Simulation summary

Al<sub>2</sub>As<sub>5</sub>CuGe<sub>2</sub> in No. 5, gap: HSE06, wavelength: 589, thickness: 500
functional: r2SCAN+rVV10 with independent particles and HSE06's gap, at long wavelengths
independent-particle refractive index in the long-wavelength limit: 3.52
IPA birefringence Δn(0) in the static limit: 0.038

F<sub>2</sub>MoO<sub>3</sub>Sn in No. 1, gap: G0W0, wavelength: 589, thickness: 500
functional: r2SCAN with independent particles and G0W0's gap, at long wavelengths
independent-particle refractive index in the long-wavelength limit: 1.98
IPA birefringence Δn(0) in the static limit: 0.209

Ba2CdI3Br3 in P31m, gap: HSE06, wavelength: 589, thickness: 500
functional: r2SCAN+rVV10 with independent particles and HSE06's gap, at long wavelengths
independent-particle refractive index in the long-wavelength limit: 2.09
IPA birefringence Δn(0) in the static limit: 0.079

Cs2TeI4 in P4/mmm, gap: HSE06, wavelength: 589, thickness: 500
functional: r2SCAN+rVV10 with independent particles and HSE06's gap, at long wavelengths
independent-particle refractive index in the long-wavelength limit: 2.10
IPA birefringence Δn(0) in the static limit: 0.532